Within harmonic transition-state theory on RPBE//rev-vdW-DF2, the reaction Hacac* → acac* + H* on Rh(211) (Hacac: acetylacetone (enol), acac: acetylacetonate) is found to have a log10 of the forward rate constant in s⁻¹ (200 °C) of 5.1, a log10 of the forward rate constant in s⁻¹ (300 °C) of 6.6, a log10 of the forward rate constant in s⁻¹ (400 °C) of 7.6, a log10 of the backward rate constant in s⁻¹ (300 °C, per site at unit coverages) of 3.1 and a log10 of the reaction probability per collision from the gas (300 °C) of -8.0.

the reaction Al(CH3)2ClI* + TaI4* → Ta(CH3)I4* + Al(CH3)ClI* on Al-terminated Al3Ta(110) was studied in harmonic transition-state theory on RPBE//rev-vdW-DF2 (remark: only an estimate, as no saddle converged), where its log10 of the forward rate constant in s⁻¹ (200 °C, per site at unit coverages) equals -14.0, its log10 of the forward rate constant in s⁻¹ (300 °C, per site at unit coverages) equals -9.5, its log10 of the forward rate constant in s⁻¹ (400 °C, per site at unit coverages) equals -6.4 and its log10 of the backward rate constant in s⁻¹ (300 °C, per site at unit coverages) equals -1.5.

*Mo(CO)5 → *Mo(CO)4 + *CO on the Si-terminated (112) facet of tetragonal-phase MoSi2 was studied in harmonic transition-state theory on rev-vdW-DF2 (remark: this method missed its lab check on barriers), where its log10 of the forward rate constant in s⁻¹ (200 °C) equals 8.1, its log10 of the forward rate constant in s⁻¹ (300 °C) equals 8.8, its log10 of the forward rate constant in s⁻¹ (400 °C) equals 9.3 and its log10 of the backward rate constant in s⁻¹ (300 °C, per site at unit coverages) equals 6.3.

the conversion of adsorbed MoCl5 and adsorbed aluminum into adsorbed MoCl4 and adsorbed AlCl on Mo(321) was studied in harmonic transition-state theory on r2SCAN+rVV10//rev-vdW-DF2 (remark: the same calculation in rev-vdW-DF2 missed its lab check on barriers; the barrier may be far too high, as the path may not begin at the reactant's lowest pose), where its log10 of the forward rate constant in s⁻¹ (200 °C, per site at unit coverages) equals 2.5, its log10 of the forward rate constant in s⁻¹ (300 °C, per site at unit coverages) equals 4.3, its log10 of the forward rate constant in s⁻¹ (400 °C, per site at unit coverages) equals 5.6 and its log10 of the backward rate constant in s⁻¹ (300 °C, per site at unit coverages) equals -3.2.

Within harmonic transition-state theory on RPBE//rev-vdW-DF2, cyclo[CH2CH2CH2CH2CH2CH]* -> cyclo[CH2CH2CH2CH2CHCH]* + H* on Al-terminated Al3Ti(110) is found to have a log10 of the forward rate constant in s⁻¹ (200 °C) of 0.5, a log10 of the forward rate constant in s⁻¹ (300 °C) of 2.7, a log10 of the forward rate constant in s⁻¹ (400 °C) of 4.3 and a log10 of the backward rate constant in s⁻¹ (300 °C, per site at unit coverages) of 4.2.

Within harmonic transition-state theory on optB88-vdW//rev-vdW-DF2, the reaction chd* → cyclo[CH2CHCHCHCHCH]* + H* on Ru/Si-terminated CsCl-type RuSi(110) (chd: 1,3-cyclohexadiene) (remark: the same calculation in rev-vdW-DF2 missed its lab check on barriers) is found to have a log10 of the forward rate constant in s⁻¹ (200 °C) of 5.4, a log10 of the forward rate constant in s⁻¹ (300 °C) of 6.8, a log10 of the forward rate constant in s⁻¹ (400 °C) of 7.7, a log10 of the backward rate constant in s⁻¹ (300 °C, per site at unit coverages) of 7.5 and a log10 of the reaction probability per collision from the gas (300 °C) of -0.1.

CH2CHCH2* → CH2CHCH* + H* on Ir(211) was studied in harmonic transition-state theory on optB88-vdW//rev-vdW-DF2 (remark: the same calculation in rev-vdW-DF2 missed its lab check on barriers), where its log10 of the forward rate constant in s⁻¹ (200 °C) equals 6.7, its log10 of the forward rate constant in s⁻¹ (300 °C) equals 7.6, its log10 of the forward rate constant in s⁻¹ (400 °C) equals 8.3 and its log10 of the backward rate constant in s⁻¹ (300 °C, per site at unit coverages) equals 7.0.

the reaction SiOC(CH3)(CHC(CH3)(O))* → acac* + Si* on Si-terminated CoSi2(111) (acac: acetylacetonate) was studied in harmonic transition-state theory on optB88-vdW//rev-vdW-DF2 (remark: the same calculation in rev-vdW-DF2 missed its lab check on barriers), where its log10 of the forward rate constant in s⁻¹ (200 °C) equals 5.9, its log10 of the forward rate constant in s⁻¹ (300 °C) equals 7.3, its log10 of the forward rate constant in s⁻¹ (400 °C) equals 8.2 and its log10 of the backward rate constant in s⁻¹ (300 °C, per site at unit coverages) equals 7.8.

H loss from adsorbed Mo(NH3)(CO)3 to give Mo(NH2)(CO)3* and H* on β-Mo2N(001) with Mo/N termination was studied in harmonic transition-state theory on optB88-vdW//rev-vdW-DF2 (remark: the same calculation in rev-vdW-DF2 missed its lab check on barriers), where its log10 of the forward rate constant in s⁻¹ (200 °C) equals 0.5, its log10 of the forward rate constant in s⁻¹ (300 °C) equals 2.7, its log10 of the forward rate constant in s⁻¹ (400 °C) equals 4.3 and its log10 of the backward rate constant in s⁻¹ (300 °C, per site at unit coverages) equals -1.1.

Within harmonic transition-state theory on rev-vdW-DF2, the reaction TaNF* + H* → TaN* + HF* on N-terminated ε-TaN(10-11) (remark: this method missed its lab check on barriers; a reactant or product has no intact minimum) is found to have a log10 of the forward rate constant in s⁻¹ (200 °C, per site at unit coverages) of -26.8, a log10 of the forward rate constant in s⁻¹ (300 °C, per site at unit coverages) of -19.7 and a log10 of the forward rate constant in s⁻¹ (400 °C, per site at unit coverages) of -14.7.

the reaction Ti(Cp)* → Ti* + (Cp)* on Al-terminated γ-TiAl(110) was studied in harmonic transition-state theory on r2SCAN+rVV10//rev-vdW-DF2 (remark: the same calculation in rev-vdW-DF2 missed its lab check on barriers; the energy of spin polarization is rev-vdW-DF2's; the slab's lower magnetic state isn't used), where its log10 of the forward rate constant in s⁻¹ (200 °C) equals -15.7, its log10 of the forward rate constant in s⁻¹ (300 °C) equals -10.7, its log10 of the forward rate constant in s⁻¹ (400 °C) equals -7.2 and its log10 of the backward rate constant in s⁻¹ (300 °C, per site at unit coverages) equals 9.1.

the reaction Al(CH3)2Cl2* + Cu* → Al(CH3)Cl2* + Cu(CH3)* on Al-terminated θ-CuAl2(001) was studied in harmonic transition-state theory on optB88-vdW//rev-vdW-DF2 (remark: the same calculation in rev-vdW-DF2 missed its lab check on barriers; the surface itself rearranges), where its log10 of the forward rate constant in s⁻¹ (200 °C, per site at unit coverages) equals 2.3, its log10 of the forward rate constant in s⁻¹ (300 °C, per site at unit coverages) equals 4.1, its log10 of the forward rate constant in s⁻¹ (400 °C, per site at unit coverages) equals 5.4 and its log10 of the backward rate constant in s⁻¹ (300 °C, per site at unit coverages) equals 3.3.

SiBr3CH3(ads) → SiBr2CH3(ads) + Br(ads) on Si-terminated C54-phase TiSi2(111) was studied in harmonic transition-state theory on optB88-vdW//rev-vdW-DF2 (remark: the same calculation in rev-vdW-DF2 missed its lab check on barriers), where its log10 of the forward rate constant in s⁻¹ (200 °C) equals 7.0, its log10 of the forward rate constant in s⁻¹ (300 °C) equals 8.0, its log10 of the forward rate constant in s⁻¹ (400 °C) equals 8.7, its log10 of the backward rate constant in s⁻¹ (300 °C, per site at unit coverages) equals 1.9 and its log10 of the reaction probability per collision from the gas (300 °C) equals -4.1.

Within harmonic transition-state theory on optB88-vdW//rev-vdW-DF2, CH3C(CH)NC(CH3)(O)NC(CH2)CH2* → CH3C(CH)NC(CH3)O* + CH2C(CH2)N* on Cu(111) (remark: the same calculation in rev-vdW-DF2 missed its lab check on barriers) is found to have a log10 of the forward rate constant in s⁻¹ (200 °C) of 10.0, a log10 of the forward rate constant in s⁻¹ (300 °C) of 10.6, a log10 of the forward rate constant in s⁻¹ (400 °C) of 11.0 and a log10 of the backward rate constant in s⁻¹ (300 °C, per site at unit coverages) of 5.8.

Within harmonic transition-state theory on optB88-vdW//rev-vdW-DF2, the decomposition of chemisorbed or physisorbed AlClI to surface-bound AlCl and I on Al/Ni-terminated NiAl(110) (remark: the same calculation in rev-vdW-DF2 missed its lab check on barriers) is found to have a log10 of the forward rate constant in s⁻¹ (200 °C) of 9.3, a log10 of the forward rate constant in s⁻¹ (300 °C) of 9.9, a log10 of the forward rate constant in s⁻¹ (400 °C) of 10.4 and a log10 of the backward rate constant in s⁻¹ (300 °C, per site at unit coverages) of 9.3.

Within harmonic transition-state theory on optB88-vdW//rev-vdW-DF2, the reaction RuH2(PF3)* → RuH2* + PF3* on Ru(0001) (remark: the same calculation in rev-vdW-DF2 missed its lab check on barriers; an earlier saddle may be higher) is found to have a log10 of the forward rate constant in s⁻¹ (200 °C) of 10.6, a log10 of the forward rate constant in s⁻¹ (300 °C) of 10.9, a log10 of the forward rate constant in s⁻¹ (400 °C) of 11.1 and a log10 of the backward rate constant in s⁻¹ (300 °C, per site at unit coverages) of 7.6.

Within harmonic transition-state theory on optB88-vdW//rev-vdW-DF2, the reaction SiCl3F(a) → SiCl3(a) + F(a) on RhSi(011) in the MnP structure with Si termination (axes b < a < c) (remark: the same calculation in rev-vdW-DF2 missed its lab check on barriers; further bonds break past the saddle) is found to have a log10 of the forward rate constant in s⁻¹ (200 °C) of 2.6, a log10 of the forward rate constant in s⁻¹ (300 °C) of 4.3, a log10 of the forward rate constant in s⁻¹ (400 °C) of 5.5, a log10 of the backward rate constant in s⁻¹ (300 °C, per site at unit coverages) of -5.0 and a log10 of the reaction probability per collision from the gas (300 °C) of -7.5.

Within harmonic transition-state theory on optB88-vdW//rev-vdW-DF2, the reaction AlCpCl2* → AlCl2* + (Cp)* on Al/Ir-terminated IrAl(110) (remark: the same calculation in rev-vdW-DF2 missed its lab check on barriers) is found to have a log10 of the forward rate constant in s⁻¹ (200 °C) of 6.2, a log10 of the forward rate constant in s⁻¹ (300 °C) of 7.7, a log10 of the forward rate constant in s⁻¹ (400 °C) of 8.8, a log10 of the backward rate constant in s⁻¹ (300 °C, per site at unit coverages) of 6.6 and a log10 of the reaction probability per collision from the gas (300 °C) of 0.0.

Within harmonic transition-state theory on r2SCAN+rVV10//rev-vdW-DF2, the reaction Ti(CH3CH(CH3)O)3N* → Ti(CH3CH(CH3)O)3* + N* on N/Ti-terminated TiN(100) (remark: the same calculation in rev-vdW-DF2 missed its lab check on barriers; the saddle has no imaginary mode on a rigid slab) is found to have a log10 of the forward rate constant in s⁻¹ (200 °C) of -16.4, a log10 of the forward rate constant in s⁻¹ (300 °C) of -11.2 and a log10 of the forward rate constant in s⁻¹ (400 °C) of -7.5.

Within harmonic transition-state theory on rev-vdW-DF2, the decomposition of chemisorbed or physisorbed CH3CH2CH2CH2 to surface-bound CH3CH2CH2CH and H on Ni/Si-terminated NiSi(111) (remark: this method missed its lab check on barriers; the barrier may be too low, as DFT didn't follow the whole path) is found to have a log10 of the forward rate constant in s⁻¹ (200 °C) of -0.5, a log10 of the forward rate constant in s⁻¹ (300 °C) of 1.9, a log10 of the forward rate constant in s⁻¹ (400 °C) of 3.5 and a log10 of the backward rate constant in s⁻¹ (300 °C, per site at unit coverages) of 2.5.

Within harmonic transition-state theory on RPBE//rev-vdW-DF2, the reaction AlHF2* → AlHF* + F* on Al/Co-terminated CoAl(110) is found to have a log10 of the forward rate constant in s⁻¹ (200 °C) of 5.3, a log10 of the forward rate constant in s⁻¹ (300 °C) of 6.7, a log10 of the forward rate constant in s⁻¹ (400 °C) of 7.6, a log10 of the backward rate constant in s⁻¹ (300 °C, per site at unit coverages) of 12.1 and a log10 of the reaction probability per collision from the gas (300 °C) of 0.0.

Within harmonic transition-state theory on RPBE//rev-vdW-DF2, the reaction AlH(CH3)2F* + RuF4* → Al(CH3)2F* + RuHF4* on the Al-terminated RuAl(100) surface (remark: the barrier may be too low, as DFT didn't follow the whole path; a much lower path may exist) is found to have a log10 of the forward rate constant in s⁻¹ (200 °C, per site at unit coverages) of -1.9, a log10 of the forward rate constant in s⁻¹ (300 °C, per site at unit coverages) of 0.8, a log10 of the forward rate constant in s⁻¹ (400 °C, per site at unit coverages) of 2.6 and a log10 of the backward rate constant in s⁻¹ (300 °C, per site at unit coverages) of 4.8.

the reaction SiH4* + Cl* → SiH3* + HCl* on Si-terminated ZrSi2(021) (axes c < a < b) was studied in harmonic transition-state theory on r2SCAN+rVV10//rev-vdW-DF2 (remark: the same calculation in rev-vdW-DF2 missed its lab check on barriers; probably too high; only an estimate, as no saddle converged), where its log10 of the forward rate constant in s⁻¹ (200 °C, per site at unit coverages) equals -1.7, its log10 of the forward rate constant in s⁻¹ (300 °C, per site at unit coverages) equals 0.8, its log10 of the forward rate constant in s⁻¹ (400 °C, per site at unit coverages) equals 2.6 and its log10 of the backward rate constant in s⁻¹ (300 °C, per site at unit coverages) equals 6.5.

Within harmonic transition-state theory on r2SCAN+rVV10//rev-vdW-DF2, the decomposition of chemisorbed or physisorbed CH2OH to surface-bound HCHO and H on Al/Sc-terminated Al3Sc(111) (remark: the same calculation in rev-vdW-DF2 missed its lab check on barriers) is found to have a log10 of the forward rate constant in s⁻¹ (200 °C) of 7.3, a log10 of the forward rate constant in s⁻¹ (300 °C) of 8.2, a log10 of the forward rate constant in s⁻¹ (400 °C) of 8.8 and a log10 of the backward rate constant in s⁻¹ (300 °C, per site at unit coverages) of -2.9.

Within harmonic transition-state theory on rev-vdW-DF2, the reaction CH3NH2* → CH3NH* + H* on Si-terminated PtSi(011) (axes b < a < c) (remark: this method missed its lab check on barriers) is found to have a log10 of the forward rate constant in s⁻¹ (200 °C) of 4.9, a log10 of the forward rate constant in s⁻¹ (300 °C) of 6.3, a log10 of the forward rate constant in s⁻¹ (400 °C) of 7.3, a log10 of the backward rate constant in s⁻¹ (300 °C, per site at unit coverages) of 0.1 and a log10 of the reaction probability per collision from the gas (300 °C) of 0.0.

the reaction CpH* → (Cp)* + H* on Si-terminated IrSi(011) (axes b < a < c) was studied in harmonic transition-state theory on rev-vdW-DF2 (remark: this method missed its lab check on barriers), where its log10 of the forward rate constant in s⁻¹ (200 °C) equals 4.5, its log10 of the forward rate constant in s⁻¹ (300 °C) equals 6.1, its log10 of the forward rate constant in s⁻¹ (400 °C) equals 7.2, its log10 of the backward rate constant in s⁻¹ (300 °C, per site at unit coverages) equals 8.1 and its log10 of the reaction probability per collision from the gas (300 °C) equals 0.0.

Within harmonic transition-state theory on optB88-vdW//rev-vdW-DF2, the surface reaction SiCl2I(a) → SiClI(a) + Cl(a) on the Si termination of HfSi(210) (unit cell axes b < c < a) (remark: the same calculation in rev-vdW-DF2 missed its lab check on barriers) is found to have a log10 of the forward rate constant in s⁻¹ (200 °C) of 11.9, a log10 of the forward rate constant in s⁻¹ (300 °C) of 12.0, a log10 of the forward rate constant in s⁻¹ (400 °C) of 12.2 and a log10 of the backward rate constant in s⁻¹ (300 °C, per site at unit coverages) of 8.2.